Calculated properties

With HSE06, we obtain for orthorhombic MgLa3Pt2AuIn2 (010) [Amm2, orthorhombic] (13.2 Å film) a calculated band gap of 0.0 eV.
Calculations on trigonal Pt2AuTe3 (0001) [P-3m1, trigonal] (15.3 Å film) with optB88-vdW yield a calculated band gap of 0.0 eV.
With vdW-DF3-opt1, we obtain for trigonal Ta2Mo [P-3m1, trigonal] a calculated band gap of 0.0 eV.
With HSE06, we obtain for Au5Ga2SnPb [Cm] a calculated band gap of 0.0 eV.
With r2SCAN+rVV10+SOC, we obtain for orthorhombic YCoAl2 (001) [Cmcm, orthorhombic] (3.5 Å film) a calculated band gap of 0.0 eV.
With HSE06, we obtain for the (100) surface of H2MnOCl2 [Pnma] (13.3 Å film) a calculated band gap of 4.7 eV.
Calculations on Co8MnAl3Ga4 [Pm-3m] with HSEsol yield a calculated band gap of 0.0 eV.
Calculations on tetragonal YbCuAs2 [P4/nmm, tetragonal] with OFR2 (remark: 4f levels left out) yield a calculated band gap of 0.0 eV.
With RS-DDH, we obtain for K2AgAuZrTe4 [C222] a calculated band gap of 2.1 eV.
Calculations on monoclinic Ba2SrSTeSe [Pm, monoclinic] with HSE06 yield a calculated band gap of 2.6 eV.
Calculations on monoclinic Cu2GeSeTe2 [Cm, monoclinic] with HSE12s yield a calculated band gap of 0.0 eV.
With HSE06, we obtain for the (11-20) surface of PdNi3 [R-3m] (7.7 Å film) a calculated band gap of 0.0 eV.
With r2SCAN+SOC, we obtain for tetragonal TiRh4Al5 (110) [P4/mmm, tetragonal] (8.3 Å film) a calculated band gap of 0.0 eV.
With HSE03, we obtain for orthorhombic Nb6Mo5Ge (001) [Immm, orthorhombic] (20.3 Å film) a calculated band gap of 0.0 eV.
With optB88-vdW, we obtain for a slab cut parallel to the (101) plane of Mg2PdSn2 (about 9 Å thick (on the ordered crystal's own axes), with Cd for the outermost Mg) a calculated band gap of 0.0 eV.
With PBEsol+U, we obtain for cubic BaSrZrTiO6 [F-43m, cubic] a calculated band gap of 2.5 eV.